Computed values

- unsupported 6-cation-layer Hf0.5Zr0.5O2 (010) slab cleaved from the monoclinic P21/c phase, alternate-plane Hf/Zr ordering, ε_biaxial = -3%, bare surfaces: r2SCAN+rVV10 (remark: not checked against measurements; the k-mesh can miss a band edge) ionization energy (IE) on the side with the higher vacuum energy 8.43 eV, ionisation potential referenced to the lower of the two faces' vacuum levels 8.39 eV, EA (higher-vacuum-level surface) 4.33 eV, electron affinity of the surface with the lower vacuum level 4.29 eV, computed band gap (counting any surface states) 4.10 eV
- isolated slab with 8 metal-atom layers built from bulk ferroelectric Pca21 HfO2 in the (110) orientation, polar axis ∥ c, surface O-to-F exchange (2 F per O) at a coverage of 3 exchanged O per 36 Å² on each face: one-shot HSE06 on r2SCAN+rVV10 orbitals and geometries (remark: this method missed its lab check; it may have no barrier to the lower form; only metastable; the k-mesh can miss a band edge) ionization energy (IE) from the bulk VBM to the mean vacuum level of the two faces 10.71 eV
- slab model of the tetragonal ZrO2 (101) surface (P42/nmc, free-standing, 5 cation layers), indexed with a = 3.6 Å, b = 3.6 Å, c = 5.2 Å, coverage of 4 H2O per 45 Å² on each surface: one-shot HSE06 on r2SCAN+rVV10 orbitals and geometries (remark: this method missed its lab check; sensitive to the arrangement of H; the k-mesh can miss a band edge) ionization energy (IE) from the bulk VBM to the mean vacuum level of the two faces 6.59 eV